Computed values

According to hybrid DFT (HSE06), the Be–vacancy pair (BeC–VC) in cubic C (space group No. 227) (charge -1, spin 1/2, about Cs symmetry, nucleus: C with 4 C at 1.51 to 1.55 Å, 1.51 Å from the atom with the most spin) has a principal ¹³C hyperfine coupling constant of smallest magnitude of -15.9 MHz, a middle principal component of the carbon-13 HFC tensor (ordered by magnitude) of -18.7 MHz, a ¹³C hyperfine principal value Azz (largest in magnitude) of -19.5 MHz and a part of the ¹³C hyperfine constant a_iso due to core-electron spin polarization of 2.13 MHz.